DFT results

1. Fe3Co7 (P4/mmm): DFT (r2SCAN) magnetization M 2.2 Bohr magnetons per atom
2. Fe4Ni (R-3m): DFT (r2SCAN) magnetization M 2.4 Bohr magnetons per atom; vs experimental value: Fe0.8Ni0.2 (alloy): saturation moment per atom 2.22 μB
3. ordered CaSe0.25S0.75 (Pm-3m): DFT (r2SCAN) magnetization M 0.0 Bohr magnetons per atom
4. ZnCoF6 (R-3): r2SCAN+U magnetization M 0.0 Bohr magnetons per atom
5. Ba3FeSbO7 (Cmcm): r2SCAN+U magnetization M 0.0 Bohr magnetons per atom
6. ordered SnTe0.25S0.75 (Pm): r2SCAN+rVV10 magnetization M 0.0 Bohr magnetons per atom
7. alpha-BaCu4S3: DFT (r2SCAN) magnetization M 0.0 Bohr magnetons per atom
8. Sr2IrNbO6 (C2/m): DFT (r2SCAN) magnetization M 0.0 Bohr magnetons per atom
9. AgBO2 (Cc): DFT (r2SCAN) magnetization M 0.0 Bohr magnetons per atom
10. Nb6W5Rh (Immm): DFT (r2SCAN) magnetization M 0.0 Bohr magnetons per atom
11. Sc2SiSe (Cmcm): r2SCAN+rVV10 magnetization M 0.0 Bohr magnetons per atom
12. LaTi2Rh2 (I4/mmm): DFT (r2SCAN) magnetization M 0.0 Bohr magnetons per atom
13. Y6BiSe4 (Cmcm): DFT (r2SCAN) magnetization M 0.0 Bohr magnetons per atom
14. BiIrO4 (P2_1/c): DFT (r2SCAN) (remark: the magnetic order is undecided) magnetization M 0.0 Bohr magnetons per atom
15. Ti10CoAs5 (I422): DFT (r2SCAN) magnetization M 0.0 Bohr magnetons per atom
16. β-SnSe (Cmcm): r2SCAN+rVV10 magnetization M 0.0 Bohr magnetons per atom
17. Cs3SbS3 (P213): r2SCAN+rVV10 magnetization M 0.0 Bohr magnetons per atom
18. SmCrS3 (Pnma): DFT (r2SCAN) (remark: 4f moments left out) magnetization M 0.0 Bohr magnetons per atom
19. BaNi2(AsO4)2 (R-3): r2SCAN+U magnetization M 0.0 Bohr magnetons per atom
20. VCrC (P2_12_12): DFT (r2SCAN) (remark: the magnetic order is undecided) magnetization M 0.0 Bohr magnetons per atom
21. Y5AlSe4 (I4/m): DFT (r2SCAN) magnetization M 0.0 Bohr magnetons per atom
22. Mg2VO3 (Immm): r2SCAN+U magnetization M 0.0 Bohr magnetons per atom
23. FePd5N (Cmmm): DFT (r2SCAN) magnetization M 0.0 Bohr magnetons per atom
24. NbAu8 (I4/mmm): DFT (r2SCAN) magnetization M 0.0 Bohr magnetons per atom